Calculated properties

ωB97M-V/SMD//B3LYP-D4 predicts that the aqueous-phase reaction SiF3-Si(SiH3)2GeH3 + HF2⁻ (Si–Si cleavage, SiGe cluster model) (extra explicit waters: 3, etchant: 1 M, mechanism: associative) (remark: this method missed its lab check; in ωB97M-V/SMD it lies below a neighboring minimum, so is no barrier from that side) has a G(TS4) − G(separated reactants) for H transfer at 25 °C of -10.1 kJ mol⁻¹. ωB97X-D3(BJ) gives the transition state of the gas-phase oxidative addition RhCp + H2S → RhHCp(SH) (triplet channel) a r_S–H (breaking bond) of 1.72 angstrom, a Mayer bond order (MBO) of the S–H bond being broken of 0.42, a length of the developing rhodium–sulfur bond of 2.28 angstrom, a Mayer's bond order for the nascent rhodium-sulfur bond of 0.82, a length of the developing rhodium–hydrogen bond of 1.62 angstrom and a Mayer's bond order for the nascent rhodium-hydrogen bond of 0.55. r2SCAN+rVV10 gives the reaction Zr(acac)4* → Zr vacancy + Zr(acac)4(g) at a top Zr atom (originally bonded to 6 F) on ZrF4 in amorphous form (cell area 1.39 nm²) (remark: not checked against measurements; a state may be metastable; crowded by its periodic images; one site of one small amorphous model) a desorption energy of the volatile etch product of 2.56 eV. DD-r2SCAN gives a vanadium substitutional on Zn in ZnO (zinc oxide) (total spin moment of 1 μB in the +2 charge state and 2 μB in the +1 charge state) (remark: such barriers missed their lab check, and real ones can be far lower) a non-radiative electron-capture barrier by Marcus theory, starting from charge state +2 of 0.07 eV, an E_b,p (classical, CC diagram, q = +1 before capture) of 0.04 eV and a Marcus-theory energy barrier to hole capture, initial charge +1 of 0.03 eV. GGA-PBEsol predicts that the band of the Hf-O stretch of O bonded to C and Hf (the lower in wavenumber of 2 such; one mode per cell) at the reacting site after the step O-H* + Hf(OEt)4 → O-Hf(OEt)3* + EtOH on α-cristobalite SiO2(101) with 4.9 single silanols per nm² (1.6 nm² cell) (remark: not checked against measurements; the product may have lower forms) has an IR band intensity per simulation cell (electric field along the surface normal) of 9.6 km/mol. HISS gives Al on Si's site next to Ga on Si's site in diamond cubic Si [Fd-3m] (net spin 0 μB at charge 0 and 1 μB at charge -1) (remark: such barriers missed their lab check, and real ones can be far lower) a non-radiative electron-capture barrier by Marcus theory, starting from charge state 0 of 0.13 eV and a Marcus-theory energy barrier to hole capture, initial charge -1 of 0.06 eV. r2SCAN molecular dynamics gives one impact of a neutral 25 eV He atom on fluorinated (-111) surface of monoclinic HfO2 with 18.3 fluorine atoms per square nanometer (straight down the normal, aimed 1.14 Å off the F atom sitting 1.0 Å above the top and 1.30 Å off the Hf atom sitting 0.5 Å below the top, slab at 0 K) (remark: the slab is thin for this impact; one trajectory, not a mean) a maximum depth d_max of He below the topmost host atom (negative above it) of 6.48 angstrom. LAK on r2SCAN geometries predicts that a Zn atom (bonded to 4 O; to 5 O without the defect; 2.65 Å from the defect) at an O vacancy holding one H (charge -1; as H on metal; the missing O was bonded to 2 In and 2 Zn; nearest metals Zn at 1.9 Å, In at 2.1 Å, Zn at 2.7 Å, In at 3.0 Å and Ga at 3.2 Å) in non-crystalline In–Ga–Zn oxide with [In]:[Ga]:[Zn] = 1:1:2 (remark: such values missed their lab check; a learned potential made the glass; metals trap two of the electrons, and in HSE06 such forms are almost never as stable as charge +1) has an electric quadrupole interaction constant C_Q(⁶⁷Zn) of 19.3 MHz. CCSD(T)//ωB97X-D3(BJ) predicts that the gas-phase dissociation TaF4(NHMe) → TaF4 + NHMe (remark: not checked against measurements) has a BDE at 0 K of 4.07 eV. LAK on r2SCAN geometries predicts that an O atom (bonded to 4 In; 2.90 Å from the defect) at an O vacancy (charge 0; the missing O was bonded to 3 In and 1 Ga; nearest metals Ga at 1.7 Å, In at 1.9 Å, In at 2.4 Å, In at 2.9 Å and In at 3.5 Å) in non-crystalline In–Ga–Zn oxide with [In]:[Ga]:[Zn] = 10:1:1 (remark: such values missed their lab check; a learned potential made the glass) has a ¹⁷O quadrupolar coupling constant C_Q of 2.00 MHz. r²SCAN predicts that Sr_Zr in m-zirconia (total spin moment of 1 μB in the -1 charge state and 0 μB in the -2 charge state) (remark: one charge is never the lowest (negative U); such energies were too low in their lab check) has a vertical emission energy for radiative electron capture at charge state -1 of 2.31 eV. rev-vdW-DF2//r2SCAN+rVV10 predicts that the reaction O(surface) + 1/2 S2(g) → S(surface) + 1/2 O2(g) on initially bare tetragonal SrTiO3(001), TiO2-ended, after replacing 2.5 O per nm² by S (cell area 1.21 nm²) (remark: not checked against measurements; a rebuilt layer, which a real surface needn't reach) has a ΔE_r averaged over coverage from 0 to this value of 1.41 eV. rev-vdW-DF2 gives the reaction Rh(PF3)* → Rh* + PF3* on Al/Rh-terminated RhAl(110) precovered with 7.9 P per nm² (A = 1.01 nm²) (remark: this method missed its lab check on clean surfaces' barriers; the surface itself rearranges; the layer rearranges into a lower form than its reference; the layer has a lower arrangement that the search missed; counts from the reactant's rearranged layer; the top may be too high, as its layer is in a higher form than the reactant's; the search may have missed a lower arrangement of the layer; the barrier may be too low, as DFT didn't follow the whole path) a forward activation barrier from the adsorbed reactant of 0.97 eV. ωB97M-V/SMD//B3LYP-D4 gives H3PO4 attack on a Ge(OH)3-OSiH3 cluster representing oxidized SiGe with Ge–O bond rupture in aqueous medium (6 additional explicit waters, etchant concentration 1 mol/L, associative mechanism, alternative to the lowest-energy path located) (remark: this method missed its lab check) a free energy of activation ΔG_act (25 °C, max. rise from reactants or any prior minimum) of 54.0 kJ mol⁻¹. RPBE//rev-vdW-DF2 gives CH3I adsorbed on the (100) facet of NiAl with Al as the terminating layer (remark: the same calculation in rev-vdW-DF2 missed its lab check) an adsorption energy E_ads (negative = bound) of -0.22 eV and an energy of formation from CH4(g), HI(g) and H2(g) of 0.51 eV. PBEsol + Kubo-Greenwood gives a random distribution of Ti on the Zr sublattice of ZrN (zirconium nitride) [Fm-3m] (24% of Zr sites, equivalent to 12.0 per 100 total lattice sites, no thermal vibrations, isotropic average) a ρ_0 of 4.6 μΩ·cm and a residual resistivity per unit defect concentration of 0.38 μΩ cm per % of sites. harmonic transition-state theory on r2SCAN+rVV10//rev-vdW-DF2 predicts that the H-transfer step from adsorbed CHC(O)CHC(O)O to the Rh(100) surface, CHC(O)CHC(O)O* → CC(O)CHC(O)O* + H* (remark: the same calculation in rev-vdW-DF2 missed its lab check on barriers) has a 200 °C forward rate constant, log10(k/s⁻¹) of 7.9, a 300 °C forward rate constant, log10(k/s⁻¹) of 8.9, a 400 °C forward rate constant, log10(k/s⁻¹) of 9.6 and a log10 of the reverse rate constant in s⁻¹ at 300 °C, per site at unit coverages of 6.6. RPBE gives Zn at the coincidence interface of W(001) with TiN(001) (one solute atom per 0.80 nm², matched at 8:9 surface cells, rotated by 45°, TiN strained by -0.2% and -0.2%) (remark: the same calculation in r2SCAN missed its lab check; an idealized interface, with no sites tried inside the TiN) a Rice-Wang change in work of separation per solute atom, solute on the W fracture surface (negative if embrittling) of -1.05 eV. DD-PBE0 on HSE06 geometries gives Ca on Y's site next to Zr on Y's site in cubic Y2O3 [Ia-3] (charge -1, spin 1/2, on the Y site with 6 O at a mean 2.28 Å and the Y site with 6 O at a mean 2.28 Å, about C1 symmetry, nucleus: Zr with 6 O at 2.14 to 2.29 Å, part of the defect and with the most spin) (remark: hardly checked against measurements for such a metal; the isotropic part lacks core polarization) an axial hyperfine parameter b of ⁹¹Zr (defined by A∥ = a + 2b) of -9.65 MHz. B3LYP-D4/C-PCM predicts that the aqueous oxidation of the Si-Si bond of SiF3-Si(SiH3)2GeH3 (a cluster model of SiGe) by HO2⁻ (3 further explicit waters, etchant at 1 mol/L, multistep oxidation) (remark: this method missed its lab check) has an increase in Gibbs energy at 25 °C across the pair of points setting the barrier in ωB97M-V of 22.5 kJ mol⁻¹. HSE06 ΔSCF on r2SCAN geometries gives an In atom (neighbours O at 2.09, 2.09, 2.15, 2.17 and 2.19 Å; H at 1.92 Å; nearest metal In at 3.02 Å; 1.92 Å from the defect) at interstitial H (charge -1; as H on metal; nearest metals In at 1.9 Å, In at 1.9 Å, In at 2.4 Å, In at 3.1 Å and In at 3.2 Å) in In-Ga-O in the amorphous phase (In:Ga at. ratio 3:1) (remark: not checked against measurements; a learned potential made the glass; usually not the lowest form at this charge; without the cell's charged background, about 0.2 eV higher per unit of positive charge) an In 3d BE shift vs. mean In BE of the defect-free film of -0.66 eV. r2SCAN molecular dynamics gives the recoil ejection of GaCl from the surface of rearranged form of bare β-Ga2O3(010), then modified (O replaced by 2 Cl: 0.7 per nm²) (outward-normal kick to the whole GaCl group incl. shared ligands, 3 Ga-O and 1 Cl-Ga bonds to the surface, Ga 0.93 Å below the highest atom, 1.37 nm² cell, 0 K, one trajectory, 10.31 eV recoil) a potential energy gained by the system at time 148.15 fs of 7.15 eV and a potential energy gained by the system at time 193.15 fs of 7.15 eV. ωB97X-D3(BJ) gives the gas-phase addition MoOCl3 + N2H4 → Mo(NH2NH)(OH)Cl3 a Δ_rS(298 K, 1 bar) of -190.1 J/(mol K) and a zero-point energy correction to the reaction enthalpy of 8.3 kJ mol⁻¹. r2SCAN+rVV10 with HSE06 band edges gives Co_Ge in cristobalite-like germanium diselenide [I-42d] (remark: such peaks were too low in GaN; this method missed its lab check on levels) a vertical emission energy for radiative hole capture by the -2 state of 1.31 eV.